DFT results

With r2SCAN, we obtain for lead(IV) oxide (space group P2/m, monoclinic) a density of 8.43 g/cm³, an energy of cohesion of 3.71 eV/atom and a total density of states (TDOS) at EF of 0.036 per eV per atom. Experimentally, PbO2 (P42/mnm) has a density of 9640 kg/m³ (298 K) and a cohesive energy of 232 kcal/mol.
With r2SCAN, we obtain for LaIr2InN(010) (space group Cmcm, orthorhombic) a vacuum work function of 4.03 eV.
With r²SCAN+rVV10, we obtain for Sr10Sb2Te7 (space group I-4m2, tetragonal) a ΔEf of -1.80 eV/atom.
Calculations on ZrTaS4 (space group P2/m) with r²SCAN+D4 yield an E_exf of 16.4 meV Å⁻² and an exfoliation energy excluding the vdW contribution of 5.3 meV Å⁻².